According to r2SCAN, Y6Ga2Bi (Immm, No. 71) has a DOS at E_F with SOC of 0.60 per eV per atom.
At the r2SCAN level, La2Pd4BiSb3 (P-4m2, No. 115) shows a DOS at E_F with SOC of 0.44 per eV per atom.
At the r2SCAN level, Ca3Pt7Ga2 (R-3m) shows a DOS at E_F with SOC of 0.35 per eV per atom.
At the r2SCAN level, cubic Laves phase TaCr2 shows a DOS at E_F with SOC of 0.85 per eV per atom and a cohesive energy with SOC of 4.78 eV/atom.
According to r2SCAN, Mg2AuBi (P4/mmm, No. 123) has a DOS at E_F with SOC of 0.34 per eV per atom.
According to r²SCAN+rVV10, Ta3Se8Br6 (P-1) has a DOS at E_F with SOC of 0.06 per eV per atom.
According to r2SCAN, ScHfRh2 (P4/mmm, No. 123) has a DOS at E_F with SOC of 0.66 per eV per atom and a cohesive energy with SOC of 6.13 eV/atom.
According to r²SCAN+U+rVV10, Cs2CrI4 (I4/mmm, No. 139) has a DOS at E_F with SOC of 0.11 per eV per atom.